DFT results

## PbSnO3 in C2/c, neutral O vacancy (site 2 of 3), 40-atom host supercell, chemical potentials taken from the elemental phases
r²SCAN results
formation energy: 3.74 eV

## ZrNi4Ag in F-43m, neutral Ag vacancy, 24-atom host supercell, chemical potentials taken from the elemental phases
MS0 results
remark: doubtful: it includes the strain energy of another functional's geometry
formation energy: 1.85 eV

## Y2ZrInO in P4/mmm, neutral Y vacancy, 30-atom cell, from the pure elements
r²SCAN results
formation energy: 1.26 eV

## Mg15Mn in P-6m2, neutral Mg vacancy (site 3 of 5), 48-atom supercell, Mg-rich conditions
r²SCAN results
remark: doubtful: it includes the strain energy of another functional's geometry
formation energy: 0.95 eV

## Ta4NbWP6 in Imm2, neutral Nb-on-Ta antisite (site 2 of 4), 36-atom cell, from the pure elements
rev-vdW-DF2 results
remark: doubtful: it includes the strain energy of another functional's geometry
formation energy: -0.14 eV

## Cu2CdSnS3Se in Cm, neutral Se vacancy, 32-atom cell, from the pure elements
HSE06 results
remark: doubtful: it includes the strain energy of another functional's geometry
formation energy: 1.65 eV

## Cu4CrSe4 in I-42m, neutral Cu on the Se site, 36-atom host supercell, chemical potentials taken from the elemental phases
PBEsol results
formation energy: 3.12 eV

## LaZnHfAs3 in P21/m, neutral Zn on the As site (next to 1 Hf, 2 La and 3 Zn), 24-atom host supercell, chemical potentials taken from the elemental phases
r²SCAN results
formation energy: 2.54 eV

## Zr2Ti5NiSi8 in Pm, neutral interstitial O, 32-atom host supercell, chemical potentials taken from the elemental phases
HSE06 results
remark: doubtful: it includes the strain energy of another functional's geometry
formation energy: -1.99 eV

## PtV2Te6, neutral Te vacancy (next to 1 Pt and 2 V) in a sheet, 27-atom cell, from the pure elements
r2SCAN+D3(BJ) results
formation energy: 1.39 eV

## BaHAt in P4/nmm, neutral Ba vacancy, 24-atom cell, from the pure elements
MS1 results
formation energy: 7.02 eV

## Zr3IrRh2Zn3 in P31m, neutral Rh vacancy, 27-atom host supercell, chemical potentials taken from the elemental phases
BLYP results
remark: doubtful: it includes the strain energy of another functional's geometry
formation energy: 2.33 eV

## Tl2CO3 in C2/m, neutral O vacancy (site 2 of 2), 36-atom host supercell, chemical potentials taken from the elemental phases
PBEsol results
formation energy: 4.10 eV

## Zr6PdIn in Pm-3, neutral Zr on the In site, 32-atom host supercell, chemical potentials taken from the elemental phases
r²SCAN results
formation energy: 1.65 eV

## TaNb3O10 in P1, neutral O vacancy (site 10 of 10), 28-atom cell, from the pure elements
PBEsol results
remark: doubtful: it relaxed to a cell whose proportions differ from the given one's by over 8%
formation energy: 5.40 eV

## Sr2ScNbO6 in C2/m, neutral O interstitial, 30-atom cell, from the pure elements
HSE06 results
remark: doubtful: it includes the strain energy of another functional's geometry
formation energy: 1.21 eV